First-principles data

At the r2SCAN+rVV10 level, an M-phase (P21/c) Hf0.5Zr0.5O2 (001) film with 4 layers of metal ions and vacuum on both sides (alternate-plane Hf/Zr ordering, with in-plane lattice relaxation, areas of the bulk-truncated slab, bare surfaces) (remark: not checked against measurements; the film left that phase as it relaxed, and what it became depends on the search) shows an effective coordination number in cation layer 1 (counted from the surface, mean of both faces) of 5.1 and an effective coordination number in cation layer 2 (counted from the surface, mean of both faces) of 6.2.